Computed values

Ag2BeGeO4 [I-4]
functional: r2SCAN
lattice thermal conductivity along a at 300 K by the Boltzmann equation in r2SCAN: 1.94 W/(m K)
lattice thermal conductivity along b at 300 K by the Boltzmann equation in r2SCAN: 1.94 W/(m K)
lattice thermal conductivity along c at 300 K by the Boltzmann equation in r2SCAN: 1.31 W/(m K)
free path beyond which half of the heat is carried at 300 K by the Boltzmann equation in r2SCAN: 3.6 nm
mean lattice thermal conductivity with one isotope of each element at 300 K by the Boltzmann equation in r2SCAN: 1.74 W/(m K)
share of the heat-carrying phonons' scattering that is by four-phonon collisions at 300 K by the Boltzmann equation in r2SCAN: 31.9 %

CuIn5Te8 [C2, no. 5]
functional: r2SCAN+rVV10
lattice thermal conductivity along a at 300 K by the Boltzmann equation in r2SCAN: 2.76 W/(m K)
lattice thermal conductivity along b at 300 K by the Boltzmann equation in r2SCAN: 2.83 W/(m K)
lattice thermal conductivity along c at 300 K by the Boltzmann equation in r2SCAN: 2.87 W/(m K)
free path beyond which half of the heat is carried at 300 K by the Boltzmann equation in r2SCAN: 61.8 nm
mean lattice thermal conductivity with one isotope of each element at 300 K by the Boltzmann equation in r2SCAN: 2.85 W/(m K)
share of the heat-carrying phonons' scattering that is by four-phonon collisions at 300 K by the Boltzmann equation in r2SCAN: 12.2 %

Cu2Ga2TeS3 [C2, no. 5]
functional: r2SCAN
lattice thermal conductivity along a at 300 K by the Boltzmann equation in r2SCAN: 8.51 W/(m K)
lattice thermal conductivity along b at 300 K by the Boltzmann equation in r2SCAN: 6.90 W/(m K)
lattice thermal conductivity along c at 300 K by the Boltzmann equation in r2SCAN: 8.24 W/(m K)
free path beyond which half of the heat is carried at 300 K by the Boltzmann equation in r2SCAN: 186.6 nm
mean lattice thermal conductivity with one isotope of each element at 300 K by the Boltzmann equation in r2SCAN: 7.98 W/(m K)
share of the heat-carrying phonons' scattering that is by four-phonon collisions in r2SCAN at 300 K: 11.6 %

MgGeAs2 [I-42d]
functional: r2SCAN+rVV10
lattice thermal conductivity along a at 300 K by the Boltzmann equation in r2SCAN: 14.26 W/(m K)
lattice thermal conductivity along b at 300 K by the Boltzmann equation in r2SCAN: 14.26 W/(m K)
lattice thermal conductivity along c at 300 K by the Boltzmann equation in r2SCAN: 15.89 W/(m K)
free path beyond which half of the heat is carried at 300 K by the Boltzmann equation in r2SCAN: 167.2 nm
mean lattice thermal conductivity with one isotope of each element at 300 K by the Boltzmann equation in r2SCAN: 15.12 W/(m K)
share of the heat-carrying phonons' scattering that is by four-phonon collisions at 300 K by the Boltzmann equation in r2SCAN: 9.9 %

SrMg2Sb2 [P-3m1, no. 164]
functional: r2SCAN+rVV10
lattice thermal conductivity along a at 300 K by the Boltzmann equation in r2SCAN: 8.27 W/(m K)
lattice thermal conductivity along b at 300 K by the Boltzmann equation in r2SCAN: 8.27 W/(m K)
lattice thermal conductivity along c at 300 K by the Boltzmann equation in r2SCAN: 7.79 W/(m K)
free path beyond which half of the heat is carried at 300 K by the Boltzmann equation in r2SCAN: 46.0 nm
mean lattice thermal conductivity with one isotope of each element at 300 K by the Boltzmann equation in r2SCAN: 8.26 W/(m K)
share of the heat-carrying phonons' scattering that is by four-phonon collisions at 300 K by the Boltzmann equation in r2SCAN: 11.0 %

Sm2O2(CN2) [P-3m1]
functional: r2SCAN
lattice thermal conductivity along a at 300 K by the Boltzmann equation in r2SCAN: 10.77 W/(m K)
lattice thermal conductivity along b at 300 K by the Boltzmann equation in r2SCAN: 10.77 W/(m K)
lattice thermal conductivity along c at 300 K by the Boltzmann equation in r2SCAN: 5.58 W/(m K)
free path beyond which half of the heat is carried at 300 K by the Boltzmann equation in r2SCAN: 29.8 nm
mean lattice thermal conductivity with one isotope of each element at 300 K by the Boltzmann equation in r2SCAN: 9.25 W/(m K)
share of the heat-carrying phonons' scattering that is by four-phonon collisions at 300 K by the Boltzmann equation in r2SCAN: 15.2 %

Ca3(BO3)P [P63/mmc]
functional: r2SCAN
lattice thermal conductivity along a at 300 K by the Boltzmann equation in r2SCAN: 3.19 W/(m K)
lattice thermal conductivity along b at 300 K by the Boltzmann equation in r2SCAN: 3.19 W/(m K)
lattice thermal conductivity along c at 300 K by the Boltzmann equation in r2SCAN: 3.64 W/(m K)
free path beyond which half of the heat is carried at 300 K by the Boltzmann equation in r2SCAN: 14.9 nm
mean lattice thermal conductivity with one isotope of each element at 300 K by the Boltzmann equation in r2SCAN: 3.39 W/(m K)
share of the heat-carrying phonons' scattering that is by four-phonon collisions at 300 K by the Boltzmann equation in r2SCAN: 11.2 %

Mg2HgZnS4 [I-42m, no. 121]
functional: r2SCAN+rVV10
lattice thermal conductivity along a at 300 K by the Boltzmann equation in r2SCAN: 4.06 W/(m K)
lattice thermal conductivity along b at 300 K by the Boltzmann equation in r2SCAN: 4.06 W/(m K)
lattice thermal conductivity along c at 300 K by the Boltzmann equation in r2SCAN: 2.73 W/(m K)
free path beyond which half of the heat is carried at 300 K by the Boltzmann equation in r2SCAN: 18.0 nm
mean lattice thermal conductivity with one isotope of each element at 300 K by the Boltzmann equation in r2SCAN: 3.69 W/(m K)
share of the heat-carrying phonons' scattering that is by four-phonon collisions at 300 K by the Boltzmann equation in r2SCAN: 26.8 %

In3AlAs4 [P-43m, no. 215]
functional: r2SCAN+rVV10
lattice thermal conductivity along a at 300 K by the Boltzmann equation in r2SCAN: 17.35 W/(m K)
lattice thermal conductivity along b at 300 K by the Boltzmann equation in r2SCAN: 17.35 W/(m K)
lattice thermal conductivity along c at 300 K by the Boltzmann equation in r2SCAN: 17.35 W/(m K)
free path beyond which half of the heat is carried at 300 K by the Boltzmann equation in r2SCAN: 268.0 nm
mean lattice thermal conductivity with one isotope of each element at 300 K by the Boltzmann equation in r2SCAN: 17.38 W/(m K)
share of the heat-carrying phonons' scattering that is by four-phonon collisions at 300 K by the Boltzmann equation in r2SCAN: 14.3 %

Sr3Al2As4 [C2/c, no. 15]
functional: r2SCAN
lattice thermal conductivity along a at 300 K by the Boltzmann equation in r2SCAN: 1.85 W/(m K)
lattice thermal conductivity along b at 300 K by the Boltzmann equation in r2SCAN: 1.94 W/(m K)
lattice thermal conductivity along c at 300 K by the Boltzmann equation in r2SCAN: 1.54 W/(m K)
free path beyond which half of the heat is carried at 300 K by the Boltzmann equation in r2SCAN: 31.8 nm
mean lattice thermal conductivity with one isotope of each element at 300 K by the Boltzmann equation in r2SCAN: 1.78 W/(m K)
share of the heat-carrying phonons' scattering that is by four-phonon collisions at 300 K by the Boltzmann equation in r2SCAN: 11.4 %

Ba3Si6O9N4 [P3]
functional: r2SCAN
lattice thermal conductivity along a at 300 K by the Boltzmann equation in r2SCAN: 3.63 W/(m K)
lattice thermal conductivity along b at 300 K by the Boltzmann equation in r2SCAN: 3.63 W/(m K)
lattice thermal conductivity along c at 300 K by the Boltzmann equation in r2SCAN: 2.58 W/(m K)
free path beyond which half of the heat is carried at 300 K by the Boltzmann equation in r2SCAN: 39.2 nm
mean lattice thermal conductivity with one isotope of each element at 300 K by the Boltzmann equation in r2SCAN: 3.30 W/(m K)
share of the heat-carrying phonons' scattering that is by four-phonon collisions at 300 K by the Boltzmann equation in r2SCAN: 7.4 %

CsGaP [Immm, no. 71]
functional: r2SCAN
remark: without scattering by electrons
lattice thermal conductivity along a at 300 K by the Boltzmann equation in r2SCAN: 3.09 W/(m K)
lattice thermal conductivity along b at 300 K by the Boltzmann equation in r2SCAN: 0.95 W/(m K)
lattice thermal conductivity along c at 300 K by the Boltzmann equation in r2SCAN: 0.61 W/(m K)
mean lattice thermal conductivity with one isotope of each element at 300 K by the Boltzmann equation in r2SCAN: 1.56 W/(m K)
lattice thermal conductivity in its best direction at 300 K by the Boltzmann equation in r2SCAN: 3.09 W/(m K)